First-principles data

According to an optimally tuned hybrid (PBE-based, with a spin-orbit correction), BaCu$_2$SnS$_4$ in I222 has a calculated direct–fundamental bandgap difference (optimally tuned hybrid functional) of 0.05 eV.
At the an optimally tuned hybrid (PBE-based, with a spin-orbit correction) level, GeSCl$_2$ in Pna2$_1$ shows a calculated direct–fundamental bandgap difference (optimally tuned hybrid functional) of 0.07 eV.
According to an optimally tuned hybrid (PBE-based, with a spin-orbit correction), CaIn(OH)S$_2$ in R$\bar{3}$m has a calculated direct–fundamental bandgap difference (optimally tuned hybrid functional) of 0.00 eV.
According to an optimally tuned hybrid (PBE-based, with a spin-orbit correction), 1T-HfSe$_2$ has a calculated direct–fundamental bandgap difference (optimally tuned hybrid functional) of 1.04 eV.